Computed values

When a neutral Co vacancy defect (Vac_Co) (next to 5 Co, 2 Ni and 6 Ti) in NiCo6Ti5 (C2/m) (24-atom cell, from the pure elements) is calculated with DFT-r2SCAN, the formation energy is 0.59 eV.
We ran DFT-r2SCAN on a neutral native Ca interstitial (Ca_i) in LaMg8Ca3 (R3m) (48-atom cell) and found that its density of electronic states g(E) within roughly 0.4 eV on either side of the Fermi level is 0.659 states/eV per atom.
When a Pd dopant on a Ru site (Pd_Ru) (14-fold site) in Al4AuRu3 (Pmmm) (1 in 12) is calculated with DFT-r2SCAN, the energy of substitution is -0.05 eV.
When Ni2Al2Co2TaTi (Cm) is calculated with DFT-r2SCAN (remark: doubtful: it includes the strain energy of another functional's geometry), the enthalpy of mixing ΔH_mix from the Pmm2 end members TiTaCo2Al4 and TiTaCo2Ni4 is 14.11 meV per atom.
When PdRhLaP2 (P4/nmm) is calculated with DFT-r2SCAN, the atomic volume is 17.5 Å³ per atom.
When W2VHfO10 (Cm) is calculated with DFT-r2SCAN, the mean shortest distance from V to any other atom is 1.757 angstrom and the mean shortest distance from Hf to any other atom is 2.001 angstrom.
We ran SOGGA on a two-dimensional crystal of Sn2Ti2ZrS10 (C2/m) (2 layers) and found that its hole effective mass mh* harmonically averaged over directions is 0.335 m₀.
When the (110) surface of MnFe3PtNi3 (P4mm) (9.2 Å film) is calculated with DFT-r2SCAN, the magnetization M is 1.95 Bohr magnetons per atom.
We ran OFR2 on a Fe dopant on a Pt site (Fe_Pt) (site 3 of 3) in Pt3VTiSi5 (P3m1) (1 in 9) and found that its density of electronic states g(E) within roughly 0.4 eV on either side of the Fermi level is 0.501 states/eV per atom.
When PdCo3(100) (I4/mmm) (3.6 Å film) is calculated with DFT-r2SCAN, the WF is 4.55 eV.
We ran DFT-HSE06 on Pb substituting for In (site 2 of 3) in Ni6AuIn4Bi (P-6m2) (1 in 12) and found that its density of electronic states g(E) within roughly 0.4 eV on either side of the Fermi level is 0.360 states/eV per atom.
When the (100) surface of Pd2CuIn (I4/mmm) (6.1 Å film) is calculated with r²SCAN+SOC, the calculated Eg is 0.00 eV.
When Al2Ga2Mg(100) (I4/mmm) (8.2 Å film) is calculated with PBEsol+D3, the WF is 4.38 eV.
We ran PBEsol+DMFT on MgNiO2 (P-6m2) and found that its largest persistent d-electron local moment in the paramagnet is 1.896 μ_B and its max. d-shell μ_inst is 1.924 μ_B.
We ran SevenNet-l3i5+D3(BJ) (machine-learned potential) on Y2NBr3 (C2/m) and found that its E_form is -2.07 eV/atom.
When a Ca dopant on a Sr site (Ca_Sr) (site 1 of 2) in GaCuSr2 (R3m) (1 in 14) is calculated with DFT-HSE06, the density of electronic states g(E) within roughly 0.4 eV on either side of the Fermi level is 0.628 states/eV per atom.
When Al6OsReU4(10-10) (P-3m1) (9.0 Å film) is calculated with DFT-PBEsol (remark: doubtful: the cells may differ in a second way, such as a distortion that only some of them made, so their differences needn't come from the stated change), the magnetization M is 0.21 Bohr magnetons per atom.
We ran DFT-HSE06 on SrH4N2(110) (I41/amd) (9.6 Å film) and found that its calculated minimum direct energy gap is 3.672 eV.
We ran DFT-r2SCAN on a neutral Zn vacancy defect (Vac_Zn) in Al2ZnY3 (P4/mmm) (24-atom cell) and found that its mean outward relaxation of the nearest neighbours around the defect is -0.034 angstrom and its largest displacement of a host atom is 0.035 angstrom.
When an As dopant on a Se site (As_Se) (site 2 of 3) in ordered MoS0.5Se1.5 (P3m1) (16.7% As) is calculated with r²SCAN+D3(BJ), the a-axis lattice constant is 3.261 angstrom, the c lattice constant is 12.77 angstrom, the mean dopant–neighbour distance over the 3 closest atoms is 2.540 angstrom and the change in average atomic volume is -0.868 %.
When the (010) surface of FeN2 (Pnnm) (9.1 Å film) is calculated with DFT-PBEsol, the magnetization M is 0.26 Bohr magnetons per atom.
We ran WC on a neutral native B interstitial (B_i) in stillwellite-type BaBAsO5 (24-atom cell) and found that its net spin magnetization integrated over the cell is 1 μ_B and its maximum local spin moment is 0.343 μ_B.
We ran DFT-HSE06 on neutral antisite Pt on the Pd sublattice (Pt_Pd) in PdPtS4 (P21/c) (24-atom cell) and found that its calculated maximum gap around the Fermi energy is 1.298 eV and its calculated HOMO-LUMO gap is 1.298 eV.
When a neutral C vacancy defect (Vac_C) (next to 6 Ti) in Ti4HfC2N3 (R3m) (40-atom cell, from the pure elements) is calculated with DFT-r2SCAN, the formation energy is 1.37 eV.
We ran DFT-PBEsol on neutral antisite Hf on the Pd sublattice (Hf_Pd) (site 2 of 3) in In4Pd5Hf (P4/mmm) (40-atom cell) and found that its density of electronic states g(E) within roughly 0.4 eV on either side of the Fermi level is 0.436 states/eV per atom.
We ran HSE12s on Ga2BN3(100) (Imm2) (5.9 Å film) and found that its calculated minimum direct energy gap is 3.582 eV.
When a neutral Ir vacancy defect (Vac_Ir) (next to 12 Ir) in PtIr7 (Fm-3m) (32-atom cell, Ir-rich) is calculated with DFT-HSE06 (remark: doubtful: it includes the strain energy of another functional's geometry), the formation energy is 2.26 eV.
When a neutral Ge vacancy defect (Vac_Ge) in FeRuTiGe (F-43m) (32-atom cell) is calculated with DFT-r2SCAN (remark: doubtful), the net spin magnetization integrated over the cell is 3.906 μ_B and the maximum local spin moment is 1.891 μ_B.
When a neutral native Ni interstitial (Ni_i) in Bi8Ni3Y4 (P-4m2) (30-atom cell, from the pure elements) is calculated with DFT-HSE06 (remark: doubtful: it includes the strain energy of another functional's geometry), the formation energy is -0.31 eV.
When V3C2Si (P63/mmc) is calculated with DFT (LDA), the density of electronic states g(E) within roughly 0.4 eV on either side of the Fermi level is 0.701 states/eV per atom.
When a Ta dopant on a Zr site (Ta_Zr) in Ag2Au2ZrScMg2 (P-4m2) (1 in 4) is calculated with DFT-PBEsol, the density of electronic states g(E) within roughly 0.4 eV on either side of the Fermi level is 0.520 states/eV per atom.
When neutral antisite Bi on the Ac sublattice (Bi_Ac) in BiAcNa2Se4 (P2/m) (32-atom cell) is calculated with DFT-HSE06, the calculated maximum gap around the Fermi energy is 2.009 eV and the calculated HOMO-LUMO gap is 2.009 eV.